Computed values

* initially bare NiAl(110), then modified (added Cl: 4.3 per nm²), recoil ejection of Cl from the surface, kick along the outward normal to the Cl atom, which has 1 Cl-Ni and 1 Cl-Al bonds to the surface and is outermost, 0.92 nm² cell at 0 K: r2SCAN+rVV10 on r2SCAN geometries (remark: not checked against measurements) rigid dissociation energy for loss of neutral Cl (no atoms relaxed) 3.60 eV
* m-HfO$_2$, pair made of a substitutional W impurity at the Hf site and a missing O atom, charge +2, spin 1, on the O site with 3 Hf at a mean 2.08 Å, about C1 symmetry, nucleus: Hf with 7 O at 2.04 to 2.35 Å, 3.48 Å from the atom with the most spin: PBEsol on HSE06 geometries net unpaired spin inside the atomic Voronoi polyhedron 0.008 electrons
* acid hydrolysis of the Si–F bond in Si(OH)$_3$-F by aqueous H$_3$O⁺, plus 4 explicit H2O, etchant conc. 1 M, proceeding associatively: PBE0-D3(BJ)/SMD//B3LYP-D4 (remark: this method missed its lab check; the change with temperature is unreliable; probably too high, as the hydronium must stay beside the bond) common logarithm of the transition-state theory (TST) rate per bond per second in 1 molar etchant at 80 °C -1.8, common logarithm of the transition-state theory (TST) rate per bond per second in 1 molar etchant at 160 °C -1.1
* Ga–P bond cleavage in Ga(OH)$_2$(H$_2$O)-PH$_2$ (a cluster model of GaP) by H$_3$PO$_4$ in aqueous solution, extra explicit waters: 4, etchant: 1 M, path: new group binds to the metal first: ωB97M-V/C-PCM//B3LYP-D4 (remark: this method missed its lab check; includes the metal's uptake of water; the metal may hold too few waters) ΔG of the reactant complex vs. separated reactants (25 °C) -28.4 kJ/mol, G$_{rel}$ of the 1st TS (forming Ga–O bond, 25 °C, zero at separated reactants) -0.5 kJ/mol, Gibbs energy change at 25 °C from the separated reactants to the first intermediate (bond uncleaved, metal bearing a new group other than water) -43.9 kJ/mol, G$_{rel}$ of the 2nd TS (H transfer, 25 °C, reference: reactants at infinite separation) 25.9 kJ/mol, free energy of intermediate 2, with the bond unbroken and a new non-aqua ligand on the metal centre, relative to the isolated reactants at 25 °C -2.4 kJ/mol, G(product complex) − G(separated reactants) at 25 °C -36.9 kJ/mol